Simulation summary

formula; space group; case; theory; N_unpaired (q = 0); N_unpaired (q = -1)
Al₄Sb₃As; P4̄3m; Co_Al; r2SCAN+rVV10 with HSE06 band edges; 2; 3